Simulation summary

With r2SCAN+D3(BJ)-ATM, we obtain for H substituting for O (6-fold site) in T′-La2CuO4 (I4/mmm) (1 in 20) a substitutional energy of 2.4 eV. With HSE06, we obtain for $\mathrm{Al_{Ga}}$ (5-fold site) in Au2 Ga2 Sr1 (Cmme) (1 out of 12) a substitutional energy of -0.2 eV. Calculations on $\mathrm{Sb_{Ti}}$ in Ag1 S4 Sc1 Ti1 (Imma) (1 out of 4) with r2SCAN+D3(BJ)-ATM yield a substitutional energy of 3.9 eV. With LDA, we obtain for Sb substituting for Bi in rhombohedral Bi (R-3m) (1 in 32) a substitutional energy of 0.0 eV. With r2SCAN, we obtain for $\mathrm{Zr_{Ti}}$ in Ga1 Pt1 Ti1 (P6$_3$/mmc) (1 out of 12) a substitutional energy of -0.2 eV. With rVV10, we obtain for $\mathrm{Bi_{Te}}$ (site 4 of 5) in ordered PtS$_{0.4}$Se$_{0.6}$Te (P3m1) (1 out of 15) a substitutional energy of 0.0 eV. With HSE06+D3(BJ), we obtain for $\mathrm{P_{S}}$ in ordered HfS$_{0.5}$Se$_{1.5}$ (P2/m) (1 out of 4) a substitutional energy of 2.9 eV. With HSE06, we obtain for $\mathrm{N_{O}}$ (site 8 of 8) in ordered Hf$_{0.5}$Ti$_{0.5}$SiO$_4$ (Pm) (1 out of 32) a substitutional energy of 4.6 eV. With rMS-RPBEl, we obtain for $\mathrm{Nb_{Pt}}$ in L12 Fe$_3$Pt (Pm$\bar{3}$m) (1 out of 8) (remark: doubtful: it includes the strain energy of another functional's geometry) a substitutional energy of 1.6 eV. Calculations on $\mathrm{Pt_{Pd}}$ (next to 5 Al and 7 Pd) in Al3 Pd5 (Pbam) (1 out of 20) with r2SCAN yield a substitutional energy of -0.2 eV. With PBEsol, we obtain for Se substituting for As (site 1 of 2) in In2Al2PAs3 (Amm2) (1 in 12) a substitutional energy of 0.3 eV. Calculations on $\mathrm{Cu_{Li}}$ (site 1 of 2) in H1 Li3 O4 Te1 (P2$_1$/m) (1 out of 12) with r2SCAN+SOC (remark: doubtful: it includes the strain energy of another functional's geometry) yield a substitutional energy of 3.4 eV. Calculations on $\mathrm{Al_{Ga}}$ in Au3 Ga1 Sr2 (Pmm2) (1 out of 4) with HSE06 yield a substitutional energy of 0.1 eV. With MACE-MPA-0 (machine-learned potential), we obtain for Pt substituting for Ru (site 5 of 5) in RuIr (Cm) (1 in 15) a substitutional energy of 0.3 eV. Calculations on Fe substituting for Co in Ba2CoAgN (P4/mmm) (1 in 6) with PET-OMat-S (machine-learned potential) (remark: doubtful: the cells may differ in a second way, such as a distortion that only some of them made, so their differences needn't come from the stated change) yield a substitutional energy of 0.4 eV. Calculations on Fe substituting for Ni (9-fold site) in Mg3TiNi4 (P4/mmm) (1 in 16) with MACE-MPA-0 (machine-learned potential) yield a substitutional energy of 0.5 eV. With MACE-MPA-0 (machine-learned potential), we obtain for $\mathrm{P_{O}}$ (4-fold site) in Ba1 Nb4 O6 (Cmmm) (1 out of 18) a substitutional energy of 5.7 eV. With HSE06, we obtain for $\mathrm{Pb_{Ga}}$ (next to 8 Ga and 4 Nb) in Ga6 Nb1 Ti1 (P4/mmm) (1 out of 24) (remark: doubtful: it includes the strain energy of another functional's geometry) a substitutional energy of 2.4 eV. With r2SCAN, we obtain for $\mathrm{Se_{F}}$ (site 2 of 3) in Ba2 F5 (Ibam) (1 out of 20) (remark: doubtful) a substitutional energy of -3.5 eV. Calculations on $\mathrm{Sb_{Ir}}$ in CoSb2-type IrN$_2$ (1 out of 16) with LDA (remark: doubtful: it includes the strain energy of another functional's geometry) yield a substitutional energy of 1.7 eV. With PET-OMat-S (machine-learned potential), we obtain for $\mathrm{Sb_{Ge}}$ (site 2 of 4) in Ge2 Se2 Sn1 Te1 (P3m1) (1 out of 12) a substitutional energy of 0.3 eV. With HSE06, we obtain for $\mathrm{S_{O}}$ (site 4 of 4) in La2 O4 Zn1 (P$\bar{1}$) (1 out of 16) a substitutional energy of 1.6 eV. Calculations on $\mathrm{Sn_{Sc}}$ (site 3 of 3) in B-type Sc$_2$O$_3$ (1 out of 12) with r2SCAN+rVV10 yield a substitutional energy of 7.2 eV. Calculations on a vanadium atom occupying a niobium lattice site (site 2 of 5) in In1 Mo1 Nb14 (P4/mmm) (1 out of 28) with r2SCAN yield a substitutional energy of 0.4 eV.